Computed values

When hexagonal Lu5Sn3O in P6_3/mcm is calculated with r2SCAN+rVV10, the volume is 22.1 Å3/atom.

When the orthorhombic YAlB4(201) surface in Cmmm is calculated with r2SCAN, the work function φ is 3.96 eV.